[PET-MAD-S 1.6 (machine-learned potential)] rock-salt calcium sulfide, biaxially strained by -0.75% in the (001) plane: total energy per atom referenced to zero strain = 1.245 meV/atom, ⟨σ∥⟩ (tension positive) = -1.167 GPa
[PET-OMAD-S+D3(BJ) (machine-learned potential)] MgZnSi2N4 [P2_1], -0.8% [100] uniaxial strain: total energy per atom referenced to zero strain = 0.567 meV/atom, σ (uniaxial, tension positive) = -2.186 GPa